Calculated properties

compound, functional, remark, "E_ads at the most favorable site, referenced to the isolated atom, positive for binding [eV]", ETS − E_free atom for penetration through the sheet [eV], relative energy of the deepest site (zero: Rh atom in its bulk) [eV], "transition-state energy of through-layer migration, bulk rhodium as reference [eV]"
"Rh single atom on pristine 1H-phase TaS2 monolayer, free-standing", rev-vdW-DF2, the same calculation in r2SCAN+rVV10 missed its lab check, 5.07, -2.38, 1.04, 3.73